Calculated properties

GePdSi (space group P4/nmm) | PW91 (remark: doubtful: it includes the strain energy of another functional's geometry) | ΔH_f: 0.08 eV/atom